| Compound | Space group | Functional | Result | lab value |
|---|---|---|---|---|
| LiMnVF6 (lithium manganese vanadium fluoride) | #150 | r²SCAN+U | density 3.70 g/cm³; energy above competing phases -13 meV/atom | density 3.705 g/cm³ (trigonal, LiMnGaF6 type, X-ray density) |
| lacunar spinel Ta4GaSe8 | - | r²SCAN | density 8.32 g/cm³; energy above competing phases 6 meV/atom; cohesive energy 5.10 eV/atom; states at Fermi level 0.56 per eV per atom | - |
| CaBeSe2 (calcium beryllium selenide) | #122 | r²SCAN | density 3.88 g/cm³; energy above competing phases 193 meV/atom; cohesive energy 4.17 eV/atom | - |
| Nd4O4Se3 | #38 | r²SCAN+rVV10 | density 6.69 g/cm³; energy above competing phases -22 meV/atom | density 6.86 g/cm³ (X-ray density) |
| ZrNb5C6 | C2/m | r²SCAN | density 7.55 g/cm³; energy above competing phases 9 meV/atom; cohesive energy 7.66 eV/atom; states at Fermi level 0.34 per eV per atom | - |
| chalcopyrite AlLiTe2 | - | r²SCAN+rVV10 | density 4.05 g/cm³; energy above competing phases -56 meV/atom; cohesive energy 3.42 eV/atom | - |
| ZrCu8In3 intermetallic | #160 | r²SCAN+rVV10 | density 9.06 g/cm³; energy above competing phases -8 meV/atom; cohesive energy 4.04 eV/atom; states at Fermi level 0.27 per eV per atom | - |
| Zn4SeS3 | #215 | r²SCAN | density 4.46 g/cm³; energy above competing phases 8 meV/atom; cohesive energy 3.10 eV/atom | - |
| CdIn2SnAs4 (cadmium indium tin arsenide) | #121 | r²SCAN+rVV10 | density 5.63 g/cm³; energy above competing phases 1 meV/atom; cohesive energy 3.06 eV/atom | - |
| Hf2CuAl3 intermetallic | #166 | r²SCAN | density 8.46 g/cm³; energy above competing phases -25 meV/atom; cohesive energy 5.07 eV/atom; states at Fermi level 0.58 per eV per atom | - |
| ScGa2S4 (scandium gallium sulfide) | #166 | r²SCAN+rVV10 | density 3.53 g/cm³; energy above competing phases 104 meV/atom; cohesive energy 4.43 eV/atom; states at Fermi level 0.41 per eV per atom | - |
| CuMg2AlSe4 (copper magnesium aluminum selenide) | #31 | r²SCAN+rVV10 | density 3.99 g/cm³; energy above competing phases 28 meV/atom; cohesive energy 3.87 eV/atom | - |